crystal	system	functional	remark	result
cuprite (Cu2O)	P interstitial	DD-RSH-CAM	this charge state isn't settled	minimum P–O interatomic distance in charge state +1 1.58 Å; minimum P–O interatomic distance in charge state 0 1.60 Å; minimum P–O interatomic distance in charge state -1 1.60 Å
(CH3)2NNH2-based thermal ALD of ruthenium from [Ru(η⁶-p-cymene)(η⁴-1,3-cyclohexadiene)] on Ru(0001)	doses: 10 Pa for 2 s then 100 Pa for 10 s, with 5 s purges, chd: 1,3-cyclohexadiene, cymene: p-cymene	a mean-field microkinetic model on RPBE//rev-vdW-DF2 (worse than guessing on published processes)	this model missed its lab check; the model has no sink for the precursor's carbon, so any that stays limits growth; no growth of Ru; that may be false, as this functional puts deposition too far uphill	net per-cycle Ru growth at 300 °C 0.00 atoms/nm²; net per-cycle Ru growth at 400 °C 0.00 atoms/nm²
H_i near the m-ZrO2(001)/a-SiO2 interface	6.3 Å into the amorphous SiO2 from interface 1, bonded to 1 O at charge +1, bonded to 1 Si at charge -1, Fermi level at the VBM of monoclinic ZrO2, against H2 molecules	r2SCAN meta-GGA	one site in one model; not checked against measurements	E^f (q = +1) -1.51 eV; E^f (q = 0) 2.27 eV
InGaZnO4 in the amorphous phase	O atom (bonded to 1 In, 1 Ga and 1 Zn; 3.01 Å from the defect) at interstitial H (charge -1; as H on metal; nearest metals Ga at 1.6 Å, Zn at 1.7 Å, In at 2.9 Å, Zn at 3.0 Å and Zn at 3.5 Å)	LAK on r²SCAN geometries	such values missed their lab check; a learned potential made the glass; usually not the lowest form at this charge; includes a lasting rearrangement of the glass	oxygen-17 quadrupolar coupling C_Q 4.90 MHz
OH-terminated amorphous SiO2 (4.1 OH nm⁻²)	reaction O-H* + MoCp2H2 → O-MoH(C5H5)2* + H2 (MoCp2H2 = bis(cyclopentadienyl)dihydridomolybdenum), surface cell area 1.45 nm², p = 10 Pa	transition-state theory on optB88-vdW//r²SCAN+rVV10	r2SCAN+rVV10 missed its lab check on sticking probabilities; a higher saddle may lie on the way; one patch of a glass that a learned potential made; the adsorbed and transition states count from slightly different forms of the surface; the reference surface relaxed to a lower form; the slab has a lower form; the surface rearranged as it relaxed	Arrhenius parameter Ea for the rate constant from the adsorbed state at 250 °C 1.17 eV; decadic logarithm of the rate coefficient in s⁻¹ for reaction out of the adsorbed state at 250 °C 1.7
SiHCH3* → CH3* + SiH* reaction on silicon-terminated MnP-type RhSi(011) (axes b < a < c)	-	harmonic transition-state theory on r²SCAN+rVV10//rev-vdW-DF2	the same calculation in rev-vdW-DF2 missed its lab check on barriers	decadic logarithm of the forward rate coefficient in s⁻¹ at 200 °C 3.1; decadic logarithm of the forward rate coefficient in s⁻¹ at 300 °C 4.7; decadic logarithm of the forward rate coefficient in s⁻¹ at 400 °C 5.9; common logarithm of the rate constant of the back reaction in s⁻¹ per site, at 300 °C and unit coverages 4.4
the gas-phase protolysis SiF4 + CH3OH → SiF3OCH3 + HF	-	CCSD(T)//ωB97X-D3(BJ)	the same calculation in ωB97M-V missed its lab check on activation energies	activation enthalpy ΔH‡ at 298 K for the singlet pathway from isolated reactants 86.6 kJ/mol
polar orthorhombic (Pca21) HfO2 with Y on 3.12% of the cation sites and Ta on 3.12% of the cation sites	stress-free, one quasi-random Hf30YTaO64 cell	r2SCAN meta-GGA	not checked against measurements	arithmetic mean of the Voigt and Reuss bulk moduli 217 GPa; polycrystalline shear modulus in the Hill approximation 116 GPa